{"formula": "Fe5CoNi", "sg": "No. 8", "xc": "MEAM (force field)", "remark": "without LO-TO splitting", "highest zone-center phonon [cm-1]": 292}
{"formula": "Fe7Pt", "sg": "No. 65", "case": "under biaxial strain of +2% in the (010) plane", "xc": "DFT (PBEsol)", "lattice constant a [Å]": 2.909, "lattice constant b [Å]": 4.080, "lattice constant c [Å]": 16.22, "density [g/cm³]": 10.11, "mean distance to the nearest neighbour [Å]": 2.452, "shortest distance from Fe to its first shell of neighbours [Å]": 2.435}
{"formula": "PuRh3", "sg": "No. 221", "case": "under biaxial strain of +3.6% in the (111) plane", "xc": "DFT (r2SCAN)", "remark": "without LO-TO splitting", "highest zone-center phonon [cm-1]": 179}
{"formula": "SnZnSe2", "sg": "No. 156", "xc": "r2SCAN+rVV10", "volume [Å³/atom]": 27.5}
{"formula": "La2Lu2In2O", "sg": "No. 139", "xc": "hybrid DFT (HSE06)", "volume [Å³/atom]": 26.7}
{"formula": "Mo3Pd", "sg": "No. 223", "xc": "DFT (r2SCAN)", "density [g/cm³]": 10.65, "mean distance to the nearest neighbour [Å]": 2.559, "lattice constant a [Å]": 4.972, "mean distance from the Mo site to its 14 nearest neighbours [Å]": 2.889}
{"formula": "BiNbO4", "sg": "C2/c", "xc": "DFT (PBEsol)", "hole mass (harmonic mean over directions) [m_e]": 0.687}
{"formula": "Pb2AlBiO6", "sg": "No. 87", "xc": "OFR2", "hole mass (harmonic mean over directions) [m_e]": 0.831}
{"formula": "NaInBi", "sg": "No. 1", "xc": "DFT (PBEsol)", "density of states within about 0.2 eV of the Fermi level [states/eV per atom]": 0.115}
{"formula": "Cd2Pb2SbPAs2", "sg": "No. 1", "xc": "DFT (r2SCAN)", "density [g/cm³]": 6.358, "mean distance to the nearest neighbour [Å]": 2.660, "lattice constant a [Å]": 6.256, "lattice constant b [Å]": 6.284, "lattice constant c [Å]": 12.51, "mean distance from the Cd site to its 4 nearest neighbours [Å]": 2.685}
{"formula": "Pb3P2Se6", "sg": "No. 147", "case": "uniaxial strain ∥ [1-100]: -1%", "xc": "DFT (PBEsol)", "electron effective mass [m_e]": 0.38}
{"formula": "SrCu4P3", "sg": "No. 123", "xc": "PET-OMat-S (machine-learned potential)", "formation energy [eV/atom]": -0.39}